[DFT (r2SCAN)] CdZn3S2Te2 (R3m): cell volume per atom = 25.3 A^3/atom
[DFT (PBEsol)] CaSeO4 (I41/a): cell volume per atom = 12.3 A^3/atom
[PET-OMat-S (machine-learned potential)] wurtzite aluminum antimonide: formation energy from the elements = -0.14 eV per atom; vs experiment: AlSb (cubic, F-43m): formation enthalpy -50.2 kJ/mol (298 K)
[hybrid DFT (HSE06)] CuAu-ordered CuInS2 (P-4m2): onset energy of strong light absorption (abs. coeff. 10/μm) = 2.785 eV, spectral reflectance at 589 nm = 20.72 %, refractive index n (λ = 589 nm) = 2.655, extinction coefficient k at 589 nm = 0.187, refractive index n (λ = 193 nm) = 2.402, extinction coefficient k at 193 nm = 1.413; vs experiment: CuInS2 (chalcopyrite, I-42d): refractive index 2.6
[SevenNet-0 (machine-learned potential)] Ir3CuAl3 (R3m): Voigt–Reuss–Hill shear modulus = 45.77 GPa, modulus of elasticity (Hill average) = 127.5 GPa, elastic stiffness constant C11 = 250.1 GPa, elastic stiffness constant C12 = 160.1 GPa, elastic stiffness constant C13 = 158.8 GPa, elastic stiffness constant C33 = 340.1 GPa
[DFT (LDA)] Nb3TeBr7 (P3m1), constrained to the Nb3TeI7 lattice: average electron effective mass = 2.12 m0
[WC] MgGeH6 (R-3) (remark: without LO-TO splitting): highest-frequency Γ mode without LO–TO splitting = 1774 cm⁻¹
[LAK] SrCaFeSnO6 (F-43m): calculated energy band gap = 0.00 eV
[DFT (LDA)] Ta4IrCu3 (Pmmm): calculated energy band gap = 0.00 eV
[G0W0+BSE] MgSnF6 (magnesium hexafluorostannate) (R-3), under 10 GPa: ground-state direct-exciton binding energy = 2.248 eV, lowest bright exciton energy = 7.980 eV, 589 nm refractive index with excitonic contributions included = 1.448
[DFT (r2SCAN)] UPd5Al2 (I4/mmm): magnetic moment = 0.29 Bohr magnetons per atom
[DFT (PBEsol)] HgCoC4N4Se4 (I-4), -1.6% biaxial strain in the (001) plane (remark: doubtful: it relaxed to a cell whose proportions differ from the given one's by over 8%): hole effective mass m_h* harmonically averaged over directions = 1.546 m0, largest single-site spin moment (m_max) = 2.246 μB, strain energy E_s = 0.592 meV/atom, half-trace of the in-plane stress tensor (compression negative) = -0.252 GPa
[DFT (r2SCAN)] Ta3WCN2 (Imm2): formation energy from the elements = -0.74 eV per atom
[DFT (r2SCAN)] FeCdGa5 (Ama2): D(E) averaged from about 0.4 eV below to about 0.4 eV above E_F = 0.368 states/eV per atom
[DFT (PBEsol)] Ni2CuSn4 (R-3m), ε_biax = +2% in the (0001) plane: cell volume per atom = 18.8 A^3/atom
[hybrid DFT (HSE06)] Pd3Co2 (Cmmm), 120-degree spiral spin configuration (remark: doubtful): E − E(parallel-spin start) = 167.1 meV per Co atom
[SG4] zinc metasilicate ilmenite: hole effective mass m_h* harmonically averaged over directions = 2.153 m0
[PET-OMat-S (machine-learned potential)] Au2Ni2In2BiSb (Pm): Voigt–Reuss–Hill shear modulus = 21.87 GPa, modulus of elasticity (Hill average) = 60.35 GPa, polycrystalline Poisson's ratio ν (Hill average) = 0.380, aggregate compressional wave velocity V_P = 3.275 km/s, transverse sound velocity v_t of the polycrystalline aggregate = 1.442 km/s, Θ_D (elastic) = 175.3 K
[sX-LDA] BaZrPI (R3m): average Fermi velocity = 1.934 10⁵ m/s
[hybrid DFT (HSE06)] Ba2CuGe2O7 (P-42_1m): calculated energy band gap = 3.62 eV
[rev-vdW-DF2] Ac2SiI2 (P-3m1): cell volume per atom = 40.8 A^3/atom
[DFT (PBEsol)] Mn3Co (P6_3/mmc), under 2 GPa: D(E) averaged from about 0.2 eV below to about 0.2 eV above E_F = 1.117 states/eV per atom, Voigt–Reuss–Hill shear modulus = 172.5 GPa, modulus of elasticity (Hill average) = 437.9 GPa, elastic stiffness constant C11 = 534.8 GPa, elastic stiffness constant C12 = 218.5 GPa, elastic stiffness constant C13 = 180.0 GPa
[DFT (r2SCAN)] La2YIn3S6 (C2/m), ε_biax = +2.25% in the (010) plane: cell volume per atom = 28.8 A^3/atom
[hybrid DFT (HSE06)] WRhNi2 (P4/mmm): wavenumber of the lowest-lying optical phonon at the Brillouin zone centre (negative if imaginary) = 130.1 cm⁻¹
[HSE06+D3] Zn3SiSe2F6 (P-3m1): calculated minimum direct energy gap = 4.290 eV
[DFT (r2SCAN)] Nb5Cu3 (P4/mmm), constrained to the Zr5Cu3 lattice: average nearest-neighbor distance = 2.852 Å, d_avg (Nb site to first-shell neighbours) = 3.056 Å
[DFT (PBEsol)] L12 Ni3Sn: bulk modulus = 189 GPa
[r2SCAN+rVV10] Cu2CrSe4 (I-42m), +2% [001] uniaxial strain: average lateral strain = -0.246 %
[DFT (r2SCAN)] PbGeAs2O8 (C2/m): average electron effective mass = 0.51 m0
[PBEsol+DMFT] NbMoAuAl5 (Pmm2): largest persistent d-electron local moment in the paramagnet = 0.117 μB, largest instantaneous d-shell magnetic moment = 1.727 μB, quasiparticle mass enhancement 1/Z = 1.102
[hybrid DFT (HSE06)] FrKScAgCl6 (F-43m): calculated minimum direct energy gap = 5.053 eV, median ħω of optical transitions = 10.62 eV
[MACE-MPA-0 (machine-learned potential)] Zr2PdAuGa4 (Amm2): wavenumber of the lowest-lying optical phonon at the Brillouin zone centre (negative if imaginary) = 68.58 cm⁻¹